Task: estimate the DFT (LDA) result for an atomically thin sheet of PtZrS4 (on the lattice of HfZrS4).
Answer: E_vac − E_VBM 6.47 eV

Q: What does DFT (LDA) give for Ta3WC4 [C2/c] (+1.6% uniaxial strain along [100], other dimensions held)?
A: The mean density of states in a window of roughly ±0.4 eV centred on E_F is 0.332 states/eV per atom, the strain energy is 5.419 meV/atom and the uniaxial normal stress (compression negative) is 10.02 GPa.